Simulation summary

Sr4AlGa3Ge4 (P-6m2) by SevenNet-l3i5 (machine-learned potential) (remark: doubtful: the cell and its end members may not have kept one structure) => formation energy referenced to the P-6m2 phases of SrAlGe and SrGaGe -0.725 meV/atom